First-principles data

When Ti3N5 (No. 123) is calculated with DFT (PBEsol), the rigidity modulus is 99 GPa and the E-modulus is 256 GPa.
When Hf2Ir (No. 227) is calculated with r2SCAN meta-GGA, the rigidity modulus is 52 GPa and the E-modulus is 141 GPa.